Calculated properties

## monoclinic Ta$_2$Hf$_3$CrN$_6$ in C2/m, constrained to the Ta$_2$W$_3$CrN$_6$ lattice
PBEsol+DMFT results
maximum dynamically screened moment of a d shell in the paramagnetic state: 0.229 μ_B
highest instantaneous on-site magnetic moment of the d electrons: 1.692 μ_B
quasiparticle mass renormalisation: 1.111

## hexagonal BaMg$_6$Ag$_4$ in P-6m2
DFT (r2SCAN) results
volume: 22.7 A^3/atom

## rhombohedral PbReF$_6$ in R-3m
DFT (PBEsol) results
remark: doubtful
orientationally averaged effective hole mass (harmonic average): 3.093 m_e

## tetragonal Co$_4$Ni$_5$ in I4/mmm
EAM (force field) results
elastic modulus C$_{44}$: 114.1 GPa
VRH Poisson's ratio: 0.316
aggregate compressional wave velocity V$_P$: 5.619 km/s
polycrystalline shear wave velocity: 2.913 km/s
Θ$_D$ (elastic): 436.3 K

## orthorhombic MoPd in Pmma, +4.5% biaxial strain parallel to (100), zero out-of-plane strain
EAM (force field) results
ΔE vs. the undeformed cell: 59.31 meV atom⁻¹
average in-plane normal stress (+ tensile, − compressive): 12.30 GPa

## Ag8In3Sn in R3m, +3% uniaxial strain along [0001], other dimensions held
DFT (r2SCAN) results
electronic DOS in a window of about ±0.4 eV centered on the Fermi energy: 0.342 states/eV per atom
ΔE vs. the undeformed cell: 5.641 meV atom⁻¹
stress along the uniaxial loading direction (positive for tension): 2.988 GPa

## rhombohedral magnesium telluride in R-3m
DFT-LDA results
K$_0$: 25 GPa

## cubic La$_3$RuSn in Pm-3m, pressure: 2 GPa
LDA+SOC results
electronic DOS in a window of about ±0.2 eV centered on the Fermi energy: 0.599 states/eV per atom

## orthorhombic AuGaSe$_2$ in Ibam
SCAN results
remark: doubtful
orientationally averaged effective hole mass (harmonic average): 0.749 m_e

## monoclinic Ba$_3$Sr$_3$Pb$_2$SiGe$_3$ in C2
SevenNet-0 (machine-learned potential) results
softest optical mode frequency at q = 0 (negative if unstable): 37.58 cm^-1

## hexagonal TiRu$_6$Ge$_6$ in P6/mmm
r2SCAN+rVV10 results
net spin moment: 0.30 μ_B/atom

## monoclinic InAl$_5$P$_2$Sb$_4$ in Cm
mBJ results
calculated band gap E$_g$: 0.93 eV